* ordered Ge0.3Si0.7 (Cm), (100) in-plane biaxial strain of +2%, no out-of-plane cell relaxation: PBE0@PBE calculated minimum direct band gap 2.098 eV